Calculated properties

intermetallic Ta₃W₃Mo (space group Cm), Vac_Mo⁰ center, supercell of 28 atoms / r2SCAN meta-GGA / largest shift of a host atom: 0.083 Å
barium titanium oxide Ba₂Ti₅O₉ (space group P4/mmm), Hᵢ⁰ center, supercell of 32 atoms / r2SCAN meta-GGA / largest shift of a host atom: 0.023 Å
Hf2CoCu3Al2 (space group P3m1), neutral Al interstitial, 32-atom cell / r2SCAN meta-GGA / largest shift of a host atom: 1.758 Å
strontium calcium uranium oxide SrCaU₂O₈ (space group P2/m), Vac_U⁰ center (site 1 of 2), supercell of 24 atoms / DFT (PBEsol) / largest shift of a host atom: 0.814 Å
Mg3Y3IrZn2 (space group P31m), neutral C interstitial, 27-atom cell / r2SCAN meta-GGA / largest shift of a host atom: 0.131 Å
Ca3Sb2S4Te2 (space group C2/m), neutral H interstitial, 33-atom cell / r²SCAN+D3(BJ) / largest shift of a host atom: 0.608 Å
PtS₄Se₄Sn₃ (space group Pm), Oᵢ⁰ center, supercell of 24 atoms / r²SCAN+D3(BJ) / largest shift of a host atom: 0.380 Å
barium silver nitride Ba₆AgN (space group R3̄), Vac_Ba⁰ center, supercell of 32 atoms / DFT (PBEsol) / largest shift of a host atom: 1.386 Å
Y3Pd12Bi (space group P4/mmm), neutral Y interstitial, 32-atom cell / r2SCAN meta-GGA / largest shift of a host atom: 1.292 Å
AlAtSe (space group C2/m), Atᵢ⁰ center, supercell of 36 atoms / rVV10 / largest shift of a host atom: 1.218 Å
intermetallic FePd₇ (space group Fm3̄m), Nᵢ⁰ center, supercell of 32 atoms / r2SCAN meta-GGA / largest shift of a host atom: 0.110 Å
intermetallic Ta₃Mo₂ (space group P4/mmm), Oᵢ⁰ center, supercell of 40 atoms / r2SCAN meta-GGA / largest shift of a host atom: 0.322 Å
CdS₅SeZn₅ (space group R3), Oᵢ⁰ center, supercell of 24 atoms / r2SCAN meta-GGA / largest shift of a host atom: 0.823 Å
Sc3Zn2Ga (space group P4/mmm), neutral H interstitial, 24-atom cell / r2SCAN meta-GGA / largest shift of a host atom: 0.225 Å
B₂O₆PbRa (space group R3̄), Fᵢ⁰ center, supercell of 30 atoms / r2SCAN meta-GGA / largest shift of a host atom: 0.311 Å
intermetallic Y₂Cu₂Ga (space group C2/m), Yᵢ⁰ center, supercell of 35 atoms / r2SCAN meta-GGA / largest shift of a host atom: 2.382 Å
antifluorite Li₂S, Hᵢ⁰ center, supercell of 48 atoms / DFT (PBEsol) / largest shift of a host atom: 0.029 Å
CdO₆Sb₂ (space group P3̄1m), Hᵢ⁰ center, supercell of 27 atoms / DFT (PBEsol) / largest shift of a host atom: 0.215 Å
AsO₆PbV (space group P312), Liᵢ⁰ center, supercell of 27 atoms / r2SCAN meta-GGA / largest shift of a host atom: 0.218 Å
CSi₃ (space group Cmcm), Vac_Si⁰ center (next to 2 C), supercell of 32 atoms / r2SCAN meta-GGA / largest shift of a host atom: 0.427 Å
cesium iridium fluoride Cs₃IrF₆ (space group C2/m), Oᵢ⁰ center, supercell of 30 atoms / r2SCAN meta-GGA / largest shift of a host atom: 2.452 Å
half-Heusler AuErSn, Liᵢ⁰ center, supercell of 24 atoms / DFT (PBEsol) / largest shift of a host atom: 0.086 Å
cadmium zinc oxide CdZn₅O₆ (space group C2/m), Oᵢ⁰ center, supercell of 24 atoms / HSE06 hybrid DFT / largest shift of a host atom: 0.553 Å
BaCuSn (space group P-6m2), neutral Sn interstitial, 24-atom cell / r2SCAN meta-GGA / largest shift of a host atom: 3.220 Å